{"compound": "PtAl", "space_group": "P213", "system": "free-standing 3.1 nm thick (110) film, 54 atomic layers, both faces Al-terminated and cut 0.65 Å above the next Al/Pt layer, 300 K, current along [001], by projection on atomic spheres", "method": "DFT (r2SCAN)", "ballistic conductance projected onto layer 19 from the top (Al), normalised to the total [%]": 0.2, "ballistic conductance projected onto layer 20 from the top (Al + Pt), normalized to the total [%]": 2.0, "ballistic conductance projected onto layer 21 from the top (Pt), normalised to the total [%]": 1.7, "ballistic conductance projected onto layer 22 from the top (Pt), normalised to the total [%]": 1.7, "ballistic conductance projected onto layer 23 from the top (Al + Pt), normalized to the total [%]": 1.9, "ballistic conductance projected onto layer 24 from the top (Al), normalised to the total [%]": 0.2}